Computed values

PET-OMat-S (machine-learned potential) gives wurtzite copper(I) chloride (under biaxial strain of +2% in the (0001) plane, other dimensions fixed) a total energy per atom referenced to zero strain of 5.064 meV/atom and a half-trace of the in-plane stress tensor (compression negative) of 2.029 GPa.